DFT results

Task: estimate the PBE result for Ni4GeSi3 (Pm).
Answer: V/N 13 Å³/atom

Task: estimate the TPSS result for a sheet of As4Se4BrClI2 (+0.75% uniaxial strain along a shortest lattice vector) (remark: doubtful: the k-points may have missed a band edge, or a crossing of bands).
Answer: electron effective mass 0.42 mₑ